Simulation summary

orthorhombic PbSbO₂Br [Cmcm, #63] by r²SCAN → field gradient Vzz (Pb) -1.68 ×10²¹ V/m², field gradient's asymmetry (Pb) 0.02, field gradient Vzz (Sb) -27.3 ×10²¹ V/m², field gradient's asymmetry (Sb) 0.21, quadrupole coupling size (Sb) 359 MHz, highest NQR line (Sb) 107 MHz
Cs2Rb3LiI6 [C2/m] by r2SCAN+rVV10 → field gradient Vzz (Cs) 3.11 ×10²¹ V/m², field gradient's asymmetry (Cs) 0.54, quadrupole coupling size (Cs) 0.258 MHz, highest NQR line (Cs) 0.054 MHz, field gradient Vzz (Li) -0.062 ×10²¹ V/m², field gradient's asymmetry (Li) 0.12
trigonal NbTi₃La₃Ba₂O₁₅ [P3c1, #158] by r²SCAN → field gradient Vzz (Nb) 8.24 ×10²¹ V/m², field gradient's asymmetry (Nb) 0.00, quadrupole coupling size (Nb) 63.7 MHz, highest NQR line (Nb) 10.6 MHz
ZnMnCrS4 [Imma] by r²SCAN → field gradient Vzz (Zn) 0.65 ×10²¹ V/m², field gradient's asymmetry (Zn) 0.45, quadrupole coupling size (Zn) 1.93 MHz, highest NQR line (Zn) 0.557 MHz, field gradient Vzz (Mn) -0.54 ×10²¹ V/m², field gradient's asymmetry (Mn) 0.56
triclinic C₈H₇N₃O₃S [P1̄, #2] by r2SCAN+rVV10 → field gradient Vzz (S) 6.96 ×10²¹ V/m², field gradient's asymmetry (S) 0.11, quadrupole coupling size (S) 11.7 MHz, highest NQR line (S) 5.85 MHz
BaCo6As4 [I4/mmm] by r²SCAN → field gradient Vzz (Ba) -11.3 ×10²¹ V/m², field gradient's asymmetry (Ba) 0.00, quadrupole coupling size (Ba) 64.5 MHz, highest NQR line (Ba) 32.3 MHz
rhombohedral In₂AgMg [R3̄m, #166] by r²SCAN → field gradient Vzz (In) -11.7 ×10²¹ V/m², field gradient's asymmetry (In) 0.00, quadrupole coupling size (In) 218 MHz, highest NQR line (In) 36.4 MHz
tetragonal PuFeLiO₆ [P4₂nm, #102] by r2SCAN+U → field gradient Vzz (Li) -0.099 ×10²¹ V/m², field gradient's asymmetry (Li) 0.98, quadrupole coupling size (Li) 0.096 MHz, highest NQR line (Li) 0.055 MHz, field gradient Vzz (Fe) 4.64 ×10²¹ V/m², field gradient's asymmetry (Fe) 0.09
tetragonal BaH₂O [P4/nmm, #129] by r²SCAN → field gradient Vzz (Ba) -5.38 ×10²¹ V/m², field gradient's asymmetry (Ba) 0.00, quadrupole coupling size (Ba) 30.7 MHz, highest NQR line (Ba) 15.4 MHz, field gradient Vzz (O) 12.7 ×10²¹ V/m², field gradient's asymmetry (O) 0.00
monoclinic PtY₂Ge [P2₁/m, #11] by r²SCAN → field gradient Vzz (Ge) -2.29 ×10²¹ V/m², field gradient's asymmetry (Ge) 0.95, quadrupole coupling size (Ge) 10.9 MHz, highest NQR line (Ge) 1.67 MHz
IrZn2Si [P63/mmc] by r²SCAN → field gradient Vzz (Zn) -2.62 ×10²¹ V/m², field gradient's asymmetry (Zn) 0.00, quadrupole coupling size (Zn) 7.72 MHz, highest NQR line (Zn) 2.31 MHz, field gradient Vzz (Si) 8.26 ×10²¹ V/m², field gradient's asymmetry (Si) 0.00
tetragonal palladium [I4/mmm, #139] by r²SCAN → field gradient Vzz (Pd) -1.45 ×10²¹ V/m², field gradient's asymmetry (Pd) 0.00, quadrupole coupling size (Pd) 23.1 MHz, highest NQR line (Pd) 6.93 MHz
H2Te [P21/m] by r2SCAN+rVV10 → field gradient Vzz (Te) -61.5 ×10²¹ V/m², field gradient's asymmetry (Te) 0.37
LaCo2Cu [R-3m] by r²SCAN → field gradient Vzz (La) -8.20 ×10²¹ V/m², field gradient's asymmetry (La) 0.00, quadrupole coupling size (La) 40.8 MHz, highest NQR line (La) 8.75 MHz, field gradient Vzz (Co) 6.84 ×10²¹ V/m², field gradient's asymmetry (Co) 0.00
tetragonal GaTiHf₂ [P4/mmm, #123] by r²SCAN → field gradient Vzz (Hf) -8.28 ×10²¹ V/m², field gradient's asymmetry (Hf) 0.17, quadrupole coupling size (Hf) 675 MHz, highest NQR line (Hf) 144 MHz, field gradient Vzz (Ti) -3.86 ×10²¹ V/m², field gradient's asymmetry (Ti) 0.06
rhombohedral Pd₆Ba₂BSb [R3̄m, #166] by r²SCAN → field gradient Vzz (Sb) -0.20 ×10²¹ V/m², field gradient's asymmetry (Sb) 0.00, quadrupole coupling size (Sb) 2.64 MHz, highest NQR line (Sb) 0.791 MHz